Within v2-sregTM, C2FeY2 in C2/m, monoclinic is found to have a N(E) within ~0.2 eV of E_F of 0.590 states/eV per atom, a degree of spin polarisation around E_F of 4.90 % and a largest local spin magnetic moment μ_spin of 1.003 μB. Within PBEsol, the (110) surface of Au2Ag8Zn in C2/m (7.8 Å film) (remark: doubtful) is found to have a N(E) within ~0.2 eV of E_F of 0.285 states/eV per atom. The (100) surface of NbAu in Cmme (3.6 Å film) was studied in r2SCAN, where its N(E) within ~0.2 eV of E_F equals 0.714 states/eV per atom. CoCu5Ti6(010) in Cmm2, orthorhombic (thickness t = 6.5 Å) was studied in HSE06, where its N(E) within ~0.2 eV of E_F equals 0.525 states/eV per atom.